Computed values

tetragonal Th2CeO4Se2 (space group I4mm, tetragonal) / r2SCAN / volume per atom: 17.3 A^3/atom
hexagonal HfAs (space group P6_3/mmc, hexagonal) / r2SCAN / electrical resistivity of a square nanowire 8 nm wide at 300 K (r2SCAN): 28.6 μΩ·cm
Th2CdTe (space group Fm-3m) / PBEsol / formation energy from the elements: -0.45 eV atom⁻¹
rhombohedral InSiSe3 (space group R-3, rhombohedral) / r²SCAN+rVV10 / crystal density: 5.05 g/cm³ / energy relative to competing phases: -53 meV per atom / cohesive energy of the solid: 3.73 eV atom⁻¹
rhombohedral Rb2SrC2O6 (space group R-3m, rhombohedral) / r2SCAN / crystal density: 3.61 g/cm³ / energy relative to competing phases: 5 meV per atom / cohesive energy of the solid: 5.38 eV atom⁻¹
tetragonal Mg2Sc (space group I4/mmm, tetragonal) / r2SCAN / net spin moment: 0.00 Bohr magnetons per atom
trigonal Al4Sr3Si2 (space group P-3m1, trigonal) / r2SCAN / volume per atom: 26.0 A^3/atom
orthorhombic InPd3Li3Ge5 (space group Pbam, orthorhombic) / r2SCAN / formation energy from the elements: -0.39 eV atom⁻¹
tetragonal RaTeI (space group P4bm, tetragonal) / r²SCAN+rVV10 with independent particles and HSE06's gap / high-frequency dielectric constant ε∞ in the independent-particle approximation: 7.54 / variation of the optical absorption onset with polarisation: 1.61 eV / theoretical maximum solar cell efficiency for a film 500 nm thick: 30.5 % / α(589 nm): 37.55 per μm
rhombohedral ZrSrN2 (space group R-3m, rhombohedral) / r²SCAN+rVV10 / hole effective mass in the heaviest direction: 1.08 mₑ / vertical energy spacing from the valence band edge to the next band below: 0.00 eV / minimum energy separation to the next conduction band for states near the CBM: 4.32 eV / smallest separation ΔE_min to the next band for near-edge hole states: 0.00 eV / limited electron density-of-states effective mass: 0.77 mₑ
CaLu2Pd3 (space group P4/mmm) / r²SCAN, for the best-conducting or the mean polarisation / Epl of the lowest plasmon mode (best-conducting or average polarization): 11.03 eV
TiPd2Pt (space group I4/mmm) / PBEsol with the coupling to phonons / electronic heat capacity coefficient γel: 3.12 mJ/(mol K²)
NaGaS2 (space group I4/mcm) / r2SCAN / crystal density: 2.98 g/cm³ / cohesive energy of the solid: 3.51 eV atom⁻¹
orthorhombic ScNaO2 (space group Cmme, orthorhombic) / r²SCAN+rVV10 / formation energy from the elements: -3.14 eV atom⁻¹
cubic BeIr2Si (space group Fm-3m, cubic) / r2SCAN / crystal density: 14.78 g/cm³ / energy relative to competing phases: 64 meV per atom / density of states at the Fermi level: 0.27 per eV per atom
triclinic KCO5N (space group P1, triclinic) / HSE06 / theoretical Eg^dir: 5.39 eV